Computed values

hexagonal diamond Si, shear strain of +2.25% between the [1-100] and [11-20] directions by RPBE → energy relative to the unstrained cell 2.165 meV/atom, shear stress 1.487 GPa
trigonal As2CaMg2 (#164), under biaxial strain of +1.5% in the (0001) plane by GGA-PBEsol → energy relative to the unstrained cell 3.848 meV/atom, mean in-plane stress, positive in tension 1.778 GPa
cubic AuCs (#221), under biaxial strain of -0.5% in the (001) plane by rSCAN → energy relative to the unstrained cell 0.167 meV/atom, mean in-plane stress, positive in tension -0.116 GPa
trigonal ordered Mg0.5Cd0.5S (#156), +1.5% [0001] uniaxial strain by PBE+D3(BJ) → energy relative to the unstrained cell 0.847 meV/atom, uniaxial stress, positive in tension 0.956 GPa